First-principles data

Q: What does r2SCAN molecular dynamics give for the recoil ejection of Al from the surface of pristine aluminum (111) surface (kick 25° from the outward normal at a random open azimuth to the Al atom, which has 9 Al-Al bonds to the surface and is outermost, 0.83 nm² cell at 0 K, one trajectory after a recoil of 5.38 eV)?
A: The mag. moment on the Al (atomic spheres, 10.12 fs) is 0.00 μB, the mag. moment on the Al (atomic spheres, 19.36 fs) is 0.00 μB, the mag. moment on the Al (atomic spheres, 29.1 fs) is 0.00 μB, the mag. moment on the Al (atomic spheres, 39.37 fs) is 0.00 μB, the mag. moment on the Al (atomic spheres, 50.34 fs) is 0.00 μB and the mag. moment on the Al (atomic spheres, 62.27 fs) is 0.00 μB.